First-principles data

Within r2SCAN on r2SCAN+rVV10 geometries, the reaction Si-H + CH3OH → Si-OCH3 + H2 of one molecule with one Si-H bond in amorphous SiCN:H with a hydrogen content of 39 at.% (simulation cell Si36N22C28H54) (at one 1.49 Å bond picked for a low product, with the attacked Si bonded to 1 H, 1 N and 2 C, and the leaving H to 1 Si) (remark: not checked against measurements; the glass is a bond-switching model) is found to have an energy of the molecule beside the bond before it reacts (relative to the free gas and the empty glass) of -0.29 eV.

The reaction Si-O + NH3 → Si-NH2 + H-O of one molecule with one Si-O bond in amorphous SiO2 (at one 1.61 Å bond picked as typical, with the attacked Si bonded to 4 O, and the leaving O to 2 Si at an angle of 158° to the bond) was studied in PBE0-D3(BJ) on r2SCAN+rVV10 geometries (remark: not checked against measurements; a learned potential made the glass; other bonds change too), where its energy of the molecule beside the bond before it reacts (relative to the free gas and the empty glass) equals -0.62 eV.

Within r2SCAN+rVV10, the reaction Si-O + H2O → Si-OH + H-O of one molecule with one Si-O bond in amorphous CaMgSi2O6 network (for one 1.61 Å Si–O bond chosen for a low-energy transition state, attacked Si bonded to 4 O, leaving O bonded to 1 Si and 3 Ca at 94°, 105° and 136° to that bond) (remark: not checked against measurements; a learned potential made the glass; other bonds change too; the search is unsure in glasses with a metal) is found to have an energy of the molecule beside the bond before it reacts (relative to the free gas and the empty glass) of -0.82 eV.

Within r2SCAN+rVV10, the reaction Si-O + H2S → Si-SH + H-O of one molecule with one Si-O bond in organosilicate glass (SiCOH) with CH3/Si = 2/3 (Si27C18O45H54 model) (representative scissile bond of 1.62 Å, attacked Si center 4-fold coordinated by O, departing O 2-fold by Si with a bond angle of 139°) (remark: not checked against measurements; the glass is a bond-switching model) is found to have an energy of the molecule beside the bond before it reacts (relative to the free gas and the empty glass) of -0.37 eV.

The reaction Si-N + H2O → Si-OH + H-N of one molecule with one Si-N bond in a-SiN:H with 20 at.% H (Si44N62H26 model) (at a typical 1.8 Å bond making Si–N–Si angles of 113° and 140°, target Si bonded to 4 N, leaving N to 3 Si) was studied in r2SCAN on r2SCAN+rVV10 geometries (remark: not checked against measurements; the glass is a bond-switching model; includes a lasting rearrangement of the glass), where its energy of the molecule beside the bond before it reacts (relative to the free gas and the empty glass) equals -0.07 eV.

The reaction Si-O + HF → Si-F + H-O of one molecule with one Si-O bond in amorphous Si36F8O68 representing fluorosilicate glass (SiOF) with 7 at.% F (one bond chosen for product stability, 1.63 Å long, coordination 4 O at the attacked Si and 2 Si at the leaving O, angle at that O 123°) was studied in PBE0-D3(BJ) on r2SCAN+rVV10 geometries (remark: not checked against measurements; the glass is a bond-switching model), where its energy of the molecule beside the bond before it reacts (relative to the free gas and the empty glass) equals -0.31 eV.

The reaction Si-H + HCl → Si-Cl + H2 of one molecule with one Si-H bond in Si40C44H60 model of a-SiC:H at 42 at% H (at one 1.49 Å bond picked for a low transition state and for a low product, with the attacked Si bonded to 1 H and 3 C, and the leaving H to 1 Si) was studied in r2SCAN on r2SCAN+rVV10 geometries (remark: not checked against measurements; the glass is a bond-switching model), where its energy of the molecule beside the bond before it reacts (relative to the free gas and the empty glass) equals 0.34 eV.

The reaction P-O + H2O → P-OH + H-O of one molecule with one P-O bond in amorphous Si28B6P4O75 (BPSG, 3 B : 2 P : 14 Si) (local environment of one typical 1.56 Å bond: 4 O around the attacked P, 1 P and 1 Si around the departing O, with a 147° bond angle at the latter) was studied in rev-vdW-DF2 on r2SCAN+rVV10 geometries (remark: not checked against measurements; the glass is a bond-switching model; other bonds change too), where its energy of the molecule beside the bond before it reacts (relative to the free gas and the empty glass) equals -0.60 eV.